Computed values

ωB97M(2)//PBE0-D3(BJ) gives the gas-phase reaction GeH3I → GeH2I + H a ΔH<sub>diss</sub>(298 K) of the bond of 343.0 kJ mol⁻¹.
ωB97M-V/C-PCM//B3LYP-D4 predicts that Si–O bond scission in aqueous Si(OSiH<sub>3</sub>)<sub>3</sub>-OSiH<sub>3</sub>, a molecular model of SiO<sub>2</sub>, by H2O with the aid of H<sub>3</sub>PO<sub>4</sub> (with 3 extra explicit water molecules and 1 M etchant, via an associative route other than the lowest route identified) (remark: this method missed its lab check) has a Gibbs free energy of activation ΔG‡ at 25 °C for the greatest climb from the reactants or any previously reached minimum of 105.1 kJ mol⁻¹.
rev-vdW-DF2 on r2SCAN+rVV10 geometries predicts that one Cl2 molecule in porous OSG (SiCOH) with CH3/Si = 2/3 (Si<sub>27</sub>C<sub>18</sub>O<sub>45</sub>H<sub>54</sub> cell) (bottleneck of one cell, d(center–nearest atom) = 2.77 Å in the unperturbed host, guest–host d<sub>min</sub> = 2.62 Å for Cl···H) (remark: not checked against measurements; the glass is a bond-switching model; for the intact gas, which may also react with the glass; a lower path may be missing; the top is approximate, as no saddle converged) has an activation energy of permeability (peak of the lowest-barrier path across the glass, gas-phase reference) of -0.24 eV and a migration barrier from the lowest-energy site to the highest saddle point on the most favorable path through the glass of 0.21 eV.
HSE06 on r2SCAN+rVV10 geometries predicts that a free-standing (-101) film of 8 cation layers cut from monoclinic (P21/c) HfO2 (with 1 HF taken up on each face per 35 Å² cell) (remark: not checked against measurements) has a specific surface energy (mean of both faces, relative to the crystal and free HF at 0 K) of 0.31 J m-2, an E<sub>form</sub> from bulk monoclinic P21/c and free molecular HF at 0 K of 84.3 meV per cation and an integral adsorption energy per HF, starting from the uncovered film (negative for exothermic uptake) of -2.502 eV.
r2SCAN + harmonic transition-state theory gives migration of the F interstitial in iridium in Fm-3m (in 1 bar HF + 1 bar H<sub>2</sub>, dilute limit assumed, compound phases excluded) (remark: not checked against measurements) a log₁₀[Φ/(atoms m⁻¹ s⁻¹)] at 100 °C of -95.6, a log₁₀[Φ/(atoms m⁻¹ s⁻¹)] at 400 °C of -44.9 and a log₁₀[Φ/(atoms m⁻¹ s⁻¹)] at 800 °C of -21.4.
PBE0-D3(BJ)//ωB97X-D3(BJ) predicts that the gas-phase dissociation Al(iPr)Cl → Al(iPr) + Cl (remark: not checked against measurements) has a bond dissociation energy at 0 K of 3.81 eV.
HSE06 on r2SCAN geometries predicts that a Ga atom (bonded to 4 O at 1.82 to 1.90 Å) in a-In–Ga–Zn–O with cation ratio In:Ga:Zn = 1:1:2 (defect-free, melt-quenched sample 6) (remark: such values missed their lab check; a learned potential made the glass) has a C_Q (e²qQ/h) of ⁷¹Ga of -24.2 MHz.
r2SCAN+rVV10 predicts that rock salt AlN with Zn on 8.33% of the cation sites and Hf on 8.33% of the cation sites (stress-free, one quasi-random Al40Zn4Hf4N48 cell) (remark: this method missed its lab check) has an energy above the wurtzite phase of 285.4 meV per formula unit.
optB88-vdW//rev-vdW-DF2 predicts that the reaction NH3* → NH2* + H* on N-terminated ε-TaN(10-11) (remark: not checked against measurements) has an energy of reaction with all species adsorbed separately of -1.26 eV.
RPBE gives a 3-atom Ni cluster on bare NiAl(110) (unreacted with the surface) (remark: the same calculation in r2SCAN+rVV10 missed its lab check) an energy of the heaped or upright form less the flat-lying form of 1.68 eV.
LC-ωPBE-D3(BJ)/SMD//B3LYP-D4 gives Nb-N scission by H3PO4 at an oxidized Nb nitride surface (aqueous, cluster model NbO(OH)2-NHNbO(OH)2) (with 3 extra explicit water molecules and 1 M etchant, route where the new group first attaches to the metal) (remark: this method missed its lab check; includes the metal's uptake of water; the metal may hold too few waters; forms with a further bridge, which can be much lower, were left out) a third-intermediate free energy relative to infinitely separated reactants (non-water ligand added to the metal, bond still intact, T = 25 °C) of -94.2 kJ mol⁻¹, a free energy of the Nb–N bond-breaking transition state TS4 relative to the isolated reactants at 25 °C of -77.8 kJ mol⁻¹ and a product-complex free energy at 25 °C, referenced to the free reactants of -145.6 kJ mol⁻¹.
r2SCAN with HSE06 band edges gives As on Be's site in wurtzite BeO in P63mc (remark: an unsure finite-size correction; a charge may not be stable; the host's gap may be too narrow) a (+3/+2) defect level above the top of the valence band of 2.92 eV, a (+3/+2) defect level below the bottom of the conduction band of 6.65 eV, a (+2/+1) defect level above the top of the valence band of 2.97 eV and a (+2/+1) defect level below the bottom of the conduction band of 6.59 eV.
r²SCAN gives an In atom (bonded to 5 O at 2.10 to 2.23 Å) in amorphous In-Zn-O with In:Zn = 1:5 (defect-free, melt-quenched sample 2) (remark: such values missed their lab check, which had only other elements; a learned potential made the glass) a ¹¹⁵In NQCC (C_Q) of 169 MHz and a quadrupolar asymmetry parameter η<sub>Q</sub> of 0.54.
RPBE//rev-vdW-DF2 predicts that AlH<sub>2</sub>(hfac) on Ru(0001) (hfac: hexafluoroacetylacetonate) (remark: the same calculation in rev-vdW-DF2 missed its lab check; some starts fell apart, so it may be short-lived) has a surface binding energy of the adsorbate, E<sub>b</sub> (negative if bound) of -1.32 eV and an energy of formation from Al(s), H<sub>2</sub>O(g), CH<sub>4</sub>(g), HF(g) and H<sub>2</sub>(g) of 9.18 eV.
PBEsol ΔSCF on HSE06 geometries gives an added F atom (bonded to 1 Si at 1.58 Å; 5.1 Å into the amorphous SiO2 from the interface) at a Si dangling bond (backed by three O) with added F (charge 0; 5.6 Å into the amorphous SiO2 from the interface) in a stack of nitrided SiO2 on Si(001) (remark: atoms' shifts narrowly missed their lab check; one small model of the interface) a Si-VBM-referenced F 1s binding energy E<sub>b</sub> with single-line calibration to experiment of 686.71 eV.
harmonic transition-state theory on optB88-vdW//rev-vdW-DF2 predicts that the surface reaction Al(CH<sub>3</sub>)<sub>2</sub>Cl<sub>2</sub>_ads → Al(CH<sub>3</sub>)Cl<sub>2</sub>_ads + CH<sub>3</sub>_ads at the Al/Sc-terminated (111) surface of Al<sub>3</sub>Sc (remark: the same calculation in rev-vdW-DF2 missed its lab check on barriers; a lower path, on which other bonds change too, may exist; only an estimate, as no saddle converged) has a lg(k<sub>fwd</sub>/s⁻¹) at 200 °C of 1.2, a lg(k<sub>fwd</sub>/s⁻¹) at 300 °C of 2.9, a lg(k<sub>fwd</sub>/s⁻¹) at 400 °C of 4.2 and a log₁₀(k_−1/s⁻¹), reverse step, per site with θ = 1 for each reacting adsorbate, T = 300 °C of 1.9.
ωB97M-V//r2SCAN+rVV10 gives the reaction N-H* + MoOF4 → N-MoOF3* + HF on NH<sub>2</sub>/NH<sub>3</sub>-terminated AlN(0001), with NH<sub>2</sub> on 3/4 and NH<sub>3</sub> on 1/4 of the topmost Al atoms (surface cell area 1.00 nm²) (remark: r2SCAN+rVV10 missed its lab check on barriers; an unconfirmed saddle; includes a surface proton's move; other bonds change too; the polar slab has an unscreened field; the saddle may be that of another motion) an E<sub>TS</sub> − E<sub>IS</sub>, with the adsorbed state as initial state (IS) of 0.79 eV.
rev-vdW-DF2 gives a layer of adsorbed OH on Si-terminated TiSi(210) (lattice parameters b < c < a) (supercell area of 0.97 nm²) (remark: the surface itself rearranges; lies above a mixture of thinner and denser layers in rev-vdW-DF2) a work function at a coverage of 14.4 per nm² of 3.33 eV and a layer-averaged Bader charge of the adsorbates at a surface density of 14.4 nm⁻² of -0.79 e.
rev-vdW-DF2 predicts that atomic Si adsorbed on Si/Ti-terminated C54-TiSi2(131) (axes a < b < c) (remark: this method missed its lab check) has a formation energy referenced to gas-phase SiH<sub>4</sub> and H<sub>2</sub> of -0.83 eV.
rev-vdW-DF2 predicts that Cu(C2H4) adsorbed on Cu(111) has a net atoms-in-molecules (AIM) charge of the adsorbate of 0.24 e, a ΔWF on adsorption, 0.9 nm² per adsorbate of -0.97 eV and a highest unscaled harmonic adsorbate frequency ω<sub>max</sub> of 3133 1/cm.
r2SCAN-D4//rev-vdW-DF2 predicts that solid Rh(C13H19)(cod) (C13H19 has SMILES C=C(C)[CH-]C1=CCC2CC1C2(C)C) (molecular crystal, space group P21, 4 formula units per primitive cell, hypothetical packing copied from the Ir analogue) (remark: the same calculation in rev-vdW-DF2 missed its lab check on differences between like compounds) has a magnitude of the static lattice energy (vibrations neglected) of 107.9 kJ mol⁻¹, a Δ<sub>sub</sub>H at 298 K (approximated by static Δ<sub>sub</sub>E − 2RT) of 103.0 kJ mol⁻¹ and a static sublimation energy (D4 dispersion term only) of 81.3 kJ mol⁻¹.
r2SCAN ΔSCF on r2SCAN+rVV10 geometries gives a surface Mo atom (bonded to 10 Mo, and to 2 C of the adsorbate; 0.2 Å above the adsorbate-free surface's top heavy atom; one of 2 alike) beside intact adsorbed MgCp2 on pristine molybdenum (110) substrate (adsorbed at a surface density of 0.89 × 10¹⁴ per cm²) (remark: its lab check passed, but had no case like this; partly dissociated, with a bond stretched by over 18%) a Mo 3d5/2 core-level binding energy relative to E<sub>F</sub> (calibrated against one experimental peak) of 227.83 eV, a Mo 3d5/2 binding energy shift relative to the substrate peak of -0.06 eV, a Mo 3d5/2 initial-state shift vs. the substrate line of 0.08 eV and a core-hole screening contribution to the Mo 3d5/2 BE shift relative to the substrate signal of -0.14 eV.
harmonic transition-state theory on r2SCAN+rVV10//rev-vdW-DF2 predicts that the reaction SiI3N(C(CH3)(NCH3))(CH3)* → Me-amd* + SiI3* on Ni-terminated δ-Ni2Si(100) (axes b < a < c) (Me-amd: N,N'-dimethylacetamidinate) (remark: the same calculation in rev-vdW-DF2 missed its lab check on barriers; a lower, chelated state may have been missed; the path may rise further; only an estimate, as no saddle converged; further bonds break past the saddle) has a lg(k<sub>fwd</sub>/s⁻¹) at 200 °C of 11.7, a lg(k<sub>fwd</sub>/s⁻¹) at 300 °C of 11.8 and a lg(k<sub>fwd</sub>/s⁻¹) at 400 °C of 11.9.
ωB97M-V//ωB97X-D3(BJ) predicts that the gas-phase dissociative ionization e⁻ + GaH(NMe2) → Ga(NMe2) + H⁺ + 2 e⁻ (remark: not checked against measurements) has a thermodynamic threshold (T = 0 K) of 14.72 eV.